Simulation summary

DLPNO-CCSD(T)/CBS//B3LYP-D4 plus ωB97M-V/SMD solvation run on aqueous oxidation of the Si-H bond of Si(SiH3)(NH2)(OH)-H (a cluster model of silicon with nitrogen) by H2O2, stepwise oxidation mechanism, 3 additional explicit waters, etchant concentration 1 mol/L (remark: this method missed its lab check) finished: Gibbs energy of the reactant complex relative to the separated reactants (25 °C) = 36.1 kJ/mol, Gibbs energy of the first transition state relative to the separated reactants (Si-O forms and H transfer, 25 °C) = 70.6 kJ/mol, Gibbs energy of the first intermediate relative to the separated reactants (adduct, 25 °C) = 65.4 kJ/mol, Gibbs energy of the second transition state relative to the separated reactants (3 H transfers, 25 °C) = 76.5 kJ/mol, Gibbs energy of the second intermediate relative to the separated reactants (adduct, 25 °C) = -9.3 kJ/mol, Gibbs energy of the third transition state relative to the separated reactants (H-O forms, Si-H breaks, O-O breaks and 2 H transfers, 25 °C) = 61.5 kJ/mol